Formula; Space group; Method; Result
Mg3Ca5Sr; P63/mcm, #193; r2SCAN; "colour CIELAB (L*) 84; colour CIELAB (a*) 2; colour CIELAB (b*) 5; colour CIELAB (C*) 5"
AlPt4Mg2La; R-3m, #166; r2SCAN; "quadrupole coupling size (Mg) 6.43 MHz; highest NQR line (Mg) 1.93 MHz; field gradient Vzz (Al) -0.48 ×10²¹ V/m²; field gradient's asymmetry (Al) 0.00; quadrupole coupling size (Al) 1.71 MHz; highest NQR line (Al) 0.512 MHz"